Calculated properties

crystal & space group & system & functional & result \\
\hline
Ge & Fd-3m & Se on Ge's site at the intrinsic stacking fault on (111), charge 0 & r2SCAN (VASP) & Bader charge on Se at the site closest to the fault plane -0.5 e; distance from Se on the site closest to the fault plane to its nearest Ge neighbor 2.637 Å; distance of the Se atom from its nominal position when occupying the site nearest the fault plane 0.00 Å; QTAIM charge of Se at a site remote from the fault -0.5 e; minimum Se–Ge distance far from the fault plane 2.625 Å; off-center displacement of Se far from the fault 0.00 Å \\
2H-tungsten diselenide & - & v$_\text{W}$–v$_\text{Se}$ complex, 2H polytype, at the measured lattice, charge 0, atom: Se with 3 W at 2.45 to 2.56 Å, 3.2 Å from the defect & DFT (r2SCAN) & ground-state partial charge on selenium from Bader analysis -0.52 e; change in Se Bader charge relative to the perfect crystal 0.02 e \\
copper (Cu) & Fm$\bar{3}$m & (111) cleavage through a layer of substitutional Se on Cu sites, selenium sheet concentration 4.52/nm², equivalent to 1 in every 4 primitive planar cells, neutral supercell, split at an interlayer distance of 2.06 Å and then relaxed, Se on the exposed face & DFT (r2SCAN) & Bader charge on Se -0.55 e; nearest Se–Cu separation 2.549 Å; height of selenium relative to the outermost substrate atom 0.76 Å \\
gold (Au) & Fm$\bar{3}$m & Se replacing Au at the peak of the γ-surface path for a 1/6[11$\bar{2}$] displacement on (111) & DFT (r2SCAN) & Bader charge on Se at the site closest to the fault plane -0.12 e; nearest-neighbour distance of Se at the site closest to the fault plane 2.736 Å; QTAIM charge of Se at a site remote from the fault -0.12 e; shortest bond length of Se in the bulk-like region away from the fault 2.944 Å; V$_{rel}$ (far from the fault) 3.9 Å^3 \\